amorphous SiO₂ bearing 4.1 OH groups per square nanometer, O atom (in C8H11O2Si; bonded to C and Si) of the adsorbed product of the step O-H* + SiPh(OMe)3 → O-SiPh(OMe)2* + MeOH, adsorbed at a surface density of 0.69 × 10¹⁴ per cm² by HSE06 ΔSCF on r2SCAN+rVV10 geometries (remark: its lab check passed, but had no case like this; one small patch, and a learned potential made the glass; the surface is metastable, as it has a lower form; the product may have lower forms) -> O 1s binding energy (referenced to the vacuum level of the adsorbate-free surface, calibrated to one measured line) 538.13 eV, oxygen 1s core-electron binding energy shift (ΔCEBE) from the same level in the substrate -0.04 eV